First-principles data

According to r²SCAN, La2PdCu intermetallic (space group No. 123) has an elastic modulus C13 of 47.86 GPa, an elastic modulus C33 of 89.79 GPa, an elastic modulus C44 of 13.30 GPa, a Poisson's ratio (Voigt–Reuss–Hill average) of 0.379, a polycrystalline longitudinal elastic wave velocity vl of 3.364 km/s and a transverse acoustic velocity vT in polycrystalline form of 1.487 km/s.
At the MACE-MPA-0 (machine-learned potential) level, ordered Mg0.25Hg0.5Zn0.25Se (space group No. 40) shows a transverse acoustic velocity vT in polycrystalline form of 1.618 km/s and a Debye temperature from elastic constants of 177.9 K.
At the GGA-PBEsol level, CsGeBiI6 (space group No. 163) shows a polycrystalline longitudinal elastic wave velocity vl of 1.753 km/s, a transverse acoustic velocity vT in polycrystalline form of 0.844 km/s and a Debye temperature from elastic constants of 77.16 K.
According to evGW0@PBEsol, Cs2SiF6 (cesium fluorosilicate) (space group No. 225) ((111) in-plane biaxial strain of +2%, no out-of-plane cell relaxation) has a calculated band gap Eg of 11.30 eV.
At the r²SCAN level, VFeCoGa intermetallic (space group No. 216) (+1.6% [001] uniaxial strain, lateral dimensions fixed) (remark: doubtful) shows a net spin moment of 0.29 μB/atom.
According to GGA-PBEsol, Li2Ta2Se3S (space group P3m1) has a hole effective mass (harmonic mean over directions) of 0.697 mₑ, a G_Hill of 55.66 GPa, an E_VRH of 135.7 GPa, an elastic modulus C11 of 181.1 GPa and an elastic modulus C12 of 44.30 GPa.
At the r²SCAN+rVV10 level, Pb2Zn5S7 (lead zinc sulfide) (space group No. 160) shows an effective mass of electrons of 1.04 mₑ.
At the HSE06 level, In2Ga4AlP7 (space group R3m) (at 1.5 GPa) shows a relative volume change of -1.792 %.